DFT results

1. Co2PdPtCu4 in P4mm: EAM (force field) Hill shear modulus 47.20 GPa, Hill Young's modulus E_H 126.8 GPa, elastic constant C11 207.1 GPa, elastic constant C12 76.37 GPa, elastic constant C13 120.9 GPa, elastic constant C33 164.4 GPa
2. AlIn2GaO6 in R3: MACE-MPA-0+D3(BJ) (machine-learned potential) Hill shear modulus 83.41 GPa, Hill Young's modulus E_H 218.1 GPa, elastic constant C11 322.4 GPa, elastic constant C12 146.9 GPa, elastic constant C13 116.3 GPa, elastic constant C33 298.6 GPa
3. HgMnS2 in Cm: MACE-MPA-0 (machine-learned potential) Hill shear modulus 12.69 GPa, Hill Young's modulus E_H 34.89 GPa, Poisson's ratio (Hill) 0.375, isotropic aggregate V_P 3.437 km/s, speed of sound (shear waves, polycrystal) 1.537 km/s, θ_D from the mean sound velocity 177.2 K
4. TiMoN in R3m: SevenNet-0 (machine-learned potential) Hill shear modulus 115.6 GPa, Hill Young's modulus E_H 302.0 GPa, elastic constant C11 438.2 GPa, elastic constant C12 186.5 GPa, elastic constant C13 153.3 GPa, elastic constant C33 483.1 GPa
5. In2BiSe4 in P4/nnc: SevenNet-l3i5 (machine-learned potential) Hill shear modulus 9.79 GPa, Hill Young's modulus E_H 24.32 GPa, elastic constant C11 29.09 GPa, elastic constant C12 2.61 GPa, elastic constant C13 8.13 GPa, elastic constant C33 54.54 GPa
6. InGaPBi in R3m: PET-OMat-S (machine-learned potential) Hill shear modulus 23.97 GPa, Hill Young's modulus E_H 60.83 GPa, elastic constant C11 83.08 GPa, elastic constant C12 29.23 GPa, elastic constant C13 19.82 GPa, elastic constant C33 91.13 GPa
7. In4GaBSb6 in Cm: PET-OMAD-S (machine-learned potential) Hill shear modulus 21.03 GPa, Hill Young's modulus E_H 55.05 GPa, Poisson's ratio (Hill) 0.309, Vickers hardness (empirical model) 3.176 GPa, isotropic aggregate V_P 3.618 km/s, speed of sound (shear waves, polycrystal) 1.904 km/s
8. YScTa2O8 in P2: SevenNet-l3i5+D3(BJ) (machine-learned potential) Hill shear modulus 52.52 GPa, Hill Young's modulus E_H 139.2 GPa, Poisson's ratio (Hill) 0.325, isotropic aggregate V_P 5.372 km/s, speed of sound (shear waves, polycrystal) 2.737 km/s, θ_D from the mean sound velocity 395.4 K
9. YSc2AlN4 in I4/mmm: PET-OMat-S (machine-learned potential) Hill shear modulus 130.6 GPa, Hill Young's modulus E_H 317.3 GPa, elastic constant C11 318.6 GPa, elastic constant C12 86.71 GPa, elastic constant C13 118.5 GPa, elastic constant C33 399.2 GPa
10. TiTaNb2Ni8 in R3m: PET-OMat-S (machine-learned potential) Hill shear modulus 87.11 GPa, Hill Young's modulus E_H 227.7 GPa, elastic constant C11 321.6 GPa, elastic constant C12 141.1 GPa, elastic constant C13 130.1 GPa, elastic constant C33 322.0 GPa
11. SnSi2Ge3 in Imm2: GFN1-xTB (tight binding) Hill shear modulus 33.78 GPa, Hill Young's modulus E_H 88.07 GPa
12. rocksalt AgCl: GFN1-xTB (tight binding) Hill shear modulus 8.88 GPa, Hill Young's modulus E_H 25.44 GPa, elastic constant C11 105.2 GPa, elastic constant C12 42.25 GPa, elastic constant C44 2.36 GPa; vs experiment: shear modulus 7.1 GPa, Young's modulus 19.99 GPa (single crystal), C11 60.1 GPa (NaCl type, single crystal, 298 K), C12 36.2 GPa (NaCl type, single crystal, 298 K), C44 6.25 GPa (single crystal, 293 K, ultrasonic)
13. Al2AsSb in R3m, at a pressure of 2 GPa: PBEsol Hill shear modulus 33.03 GPa, Hill Young's modulus E_H 85.49 GPa, elastic constant C11 118.8 GPa, elastic constant C12 46.08 GPa, elastic constant C13 40.90 GPa
14. In3Ga2PAs4 in R3m: PET-OMat-S (machine-learned potential) Hill shear modulus 29.23 GPa, Hill Young's modulus E_H 74.10 GPa, elastic constant C11 96.02 GPa, elastic constant C12 32.82 GPa, elastic constant C13 28.26 GPa, elastic constant C33 107.8 GPa
15. PbAs2O6 in P-31m: PBE Hill shear modulus 54.38 GPa, Hill Young's modulus E_H 140.5 GPa, elastic constant C11 251.9 GPa, elastic constant C12 101.0 GPa, elastic constant C13 57.22 GPa
16. PtAg2Cu3 in P4mm: EAM (force field) (remark: doubtful: it relaxed to a cell whose proportions differ from the given one's by over 8%) Hill shear modulus 38.98 GPa, Hill Young's modulus E_H 105.9 GPa, elastic constant C11 191.0 GPa, elastic constant C12 79.42 GPa, elastic constant C13 110.5 GPa, elastic constant C33 144.0 GPa
17. In5P3As2 in R3m: GFN1-xTB (tight binding) Hill shear modulus 19.72 GPa, Hill Young's modulus E_H 53.44 GPa, elastic constant C11 92.05 GPa, elastic constant C12 48.99 GPa, elastic constant C13 42.96 GPa, elastic constant C33 97.29 GPa
18. CdZn3SSe3 in R3m: SevenNet-l3i5 (machine-learned potential) Hill shear modulus 18.99 GPa, Hill Young's modulus E_H 51.19 GPa, elastic constant C11 86.31 GPa, elastic constant C12 42.84 GPa, elastic constant C13 38.76 GPa, elastic constant C33 90.57 GPa
19. Ag4CuNiIn2 in Pmm2: MACE-MPA-0 (machine-learned potential) Hill shear modulus 22.58 GPa, Hill Young's modulus E_H 62.45 GPa, Poisson's ratio (Hill) 0.383, isotropic aggregate V_P 3.548 km/s, speed of sound (shear waves, polycrystal) 1.545 km/s, θ_D from the mean sound velocity 201.3 K
20. InAlO3 in R32: MACE-MPA-0 (machine-learned potential) Hill shear modulus 86.38 GPa, Hill Young's modulus E_H 224.4 GPa, elastic constant C11 331.6 GPa, elastic constant C12 156.4 GPa, elastic constant C13 109.3 GPa, elastic constant C33 277.5 GPa
21. Fe3CoNi8 in P2/m: EAM (force field) Hill shear modulus 68.24 GPa, Hill Young's modulus E_H 179.2 GPa
22. W2MoO9 in Cmmm: PBE Hill shear modulus 110.6 GPa, Hill Young's modulus E_H 273.0 GPa
23. In2GaPAs2 in I-4m2: LDA (remark: doubtful) Hill shear modulus 33.59 GPa, Hill Young's modulus E_H 85.93 GPa, elastic constant C11 115.3 GPa, elastic constant C12 29.92 GPa, elastic constant C13 49.22 GPa, elastic constant C33 96.28 GPa
24. FeAl2 in I4/mmm, lattice fixed to that of RuAl2: PBE Hill shear modulus 79.58 GPa, Hill Young's modulus E_H 187.2 GPa, elastic constant C11 162.8 GPa, elastic constant C12 46.36 GPa, elastic constant C13 71.28 GPa, elastic constant C33 166.2 GPa